r²SCAN gives LaPtGeSi2 (I4mm) a ρ × λ (worst axis) of 45.5 ×10⁻¹⁶ Ω m².
r²SCAN predicts that ScTi2N3 (Immm, no. 71) has a ρ × λ (worst axis) of 11.3 ×10⁻¹⁶ Ω m².